Q: What does PET-MAD-S 1.6+D3(BJ) (machine-learned potential) give for a freestanding sheet of rhombohedral Cu₂TeBr₆ (R3̄, No. 148) (number of layers: 2)?
A: The energy of cleavage is 0.2 J/m².